chromium boride CrB (Cmcm), neutral Cr monovacancy, supercell of 24 atoms, under chromium-rich conditions
functional: r2SCAN
formation energy: 2.26 eV

Na3AsS4 (001) surface (I-43m), 7.0 Å slab
functional: PBEsol
calculated smallest direct gap: 2.134 eV

strontium zirconium titanium oxide Sr2ZrTiO6 (P4mm)
functional: r2SCAN
density: 5.143 g/cm³
mean distance to the nearest neighbour: 2.095 Å
lattice constant a: 5.669 Å
lattice constant c: 4.123 Å
mean distance from Sr to its 4 nearest neighbours: 2.727 Å

Hf6ZrSnO16 (Amm2)
functional: LDA
calculated band gap: 3.92 eV

zinc cadmium chloride Zn3CdCl8 (R-3m)
functional: r2SCAN+D3(BJ)
remark: doubtful
hole mass (harmonic mean over directions): 1.438 m_e

TiZrPbSrO6 (I-4)
functional: PBEsol
calculated band gap: 2.46 eV

scandium indium gallium oxide ScInGa2O6 (P-3m1), (10-10) face, 8.6 Å slab
functional: PBE+rVV10L
electron affinity: 4.50 eV

W-Mo compound WMo (Pmmm)
functional: PET-MAD-S 1.6 (machine-learned potential)
formation energy: 0.00 eV per atom

cesium hafnium titanium bromide Cs2HfTiBr6 (P-3m1)
functional: PET-OMat-S (machine-learned potential)
remark: doubtful: the cell and its end members may not have kept one structure
energy of mixing from CsTiBr3 and CsHfBr3 in the P63/mmc structure: -15.72 meV/atom

roquesite (InCuS2), (110) face, 3.9 Å slab
functional: PBEsol
electron affinity: 3.89 eV
lab value: InCuS2 (chalcopyrite, I-42d): electron affinity = 4.04 eV

hexagonal SnTi3 (0001) surface, 9.4 Å slab
functional: PBE
density of states within about 0.2 eV of the Fermi level: 1.479 states/eV per atom

palladium selenide PdSe2 (Pbca), neutral Se monovacancy, supercell of 24 atoms, under selenium-rich conditions
functional: r2SCAN
remark: doubtful: it includes the strain energy of another functional's geometry
formation energy: 0.97 eV